DFT results

Q: What does r²SCAN give for Si solute at the Σ5(001) twist GB in bcc Mo (solute coverage 1.01 atoms/nm²) (remark: this method missed its lab check)?
A: The segregation energy at the most stable site, relative to the most stable site in bulk Mo (negative = bound) is -0.97 eV.